DFT results

Q: What does vdW-DF-cx give for Al2BIn2N5 (R3m)?
A: The hole effective mass m_h* harmonically averaged over directions is 0.477 m_0.

Q: What does PBE+D3(BJ) give for MgSnO2 (Pm) (at 7.5 GPa) (remark: doubtful)?
A: The hole effective mass m_h* harmonically averaged over directions is 2.633 m_0.

Task: estimate the r²SCAN result for CdAl4O7 (C2/c) (remark: doubtful).
Answer: hole effective mass m_h* harmonically averaged over directions 1.649 m_0

Task: estimate the GGA-PBE result for KMgSb (P4/nmm) (remark: doubtful).
Answer: hole effective mass m_h* harmonically averaged over directions 0.519 m_0

Q: What does GGA-PBEsol give for O6Pb2SnTi (Pmm2) (shear strain of +2.25% between the [100] and [001] directions)?
A: The hole effective mass m_h* harmonically averaged over directions is 0.564 m_0, the energy relative to the unstrained structure is -0.392 meV/atom and the τ_shear is 0.536 GPa.

Task: estimate the GGA-PBEsol result for RuSbS (P21/c) (+1.5% uniaxial strain along [010]).
Answer: hole effective mass m_h* harmonically averaged over directions 0.597 m_0, energy relative to the unstrained structure 3.490 meV/atom and uniaxial stress σ (positive in tension) 4.189 GPa

Task: estimate the DFT-LDA result for CsKS (F-43m) (remark: doubtful).
Answer: hole effective mass m_h* harmonically averaged over directions 1.938 m_0

Task: estimate the TPSS result for O2Si (P6_222) (10 GPa) (remark: doubtful).
Answer: hole effective mass m_h* harmonically averaged over directions 2.268 m_0

Q: What does GGA-PBEsol give for HgS4Zn3 (Cm)?
A: The hole effective mass m_h* harmonically averaged over directions is 0.361 m_0.

Q: What does RPBE give for HfZrGeSnO8 (I-4) (remark: doubtful)?
A: The hole effective mass m_h* harmonically averaged over directions is 3.323 m_0.

Task: estimate the PBE+D3(BJ) result for BeHgZn2Te4 (C2).
Answer: hole effective mass m_h* harmonically averaged over directions 0.220 m_0

Q: What does GFN1-xTB (tight binding) give for Ge8Si7Sn (Cm)?
A: The hole effective mass m_h* harmonically averaged over directions is 0.177 m_0.

Q: What does GFN1-xTB (tight binding) give for Mo3S6Se2W (Cm) (2 GPa) (remark: doubtful: it relaxed to a cell whose proportions differ from the given one's by over 8%)?
A: The hole effective mass m_h* harmonically averaged over directions is 0.792 m_0.

Task: estimate the AM05 result for ILiO6Pb2 (Fm-3m) (under biaxial strain of +1.5% in the (111) plane) (remark: doubtful).
Answer: hole effective mass m_h* harmonically averaged over directions 1.737 m_0

Q: What does GGA-PBEsol give for cubic double perovskite Ba2NbO6Y (under biaxial strain of +1.5% in the (001) plane) (remark: doubtful)?
A: The hole effective mass m_h* harmonically averaged over directions is 1.457 m_0.

Experiment gives GaSb (F-43m) a hole mass of 0.06 m_e (smallest effective mass).
Task: estimate the TASK result for GaSb.
Answer: hole effective mass m_h* harmonically averaged over directions 0.091 m_0